First-principles data

compound; symmetry; method; remark; net spin moment [μB/atom]
Ti3SiO8; P21/m; r2SCAN+U; -; 0.0
Ru2VO5; P21/c; r2SCAN+U; the magnetic order is undecided; 0.1
Ag3PtSbTe4; P21; r2SCAN+rVV10; -; 0.0
Zr3Ag2B4; R-3m; r2SCAN; -; 0.0
CoMn2O5(OH); Pmn21; r2SCAN; -; 0.0
K6Sr2Ti3Ru4TeO24; R-3m; r2SCAN; -; 0.0
V2MoO5; C2/c; r2SCAN+U; the magnetic order is undecided; 0.3
TaFe2As3; Pnma; r2SCAN+rVV10; -; 0.8
Nb3CoC3; P4/mmm; r2SCAN; -; 0.2
rubidium niobate (RbNbO3); Cc; r2SCAN; -; 0.0
dialuminum triselenide (Al2Se3); P21/m; r2SCAN+rVV10; -; 0.0
Sc2CS; R-3m; r2SCAN+rVV10; -; 0.0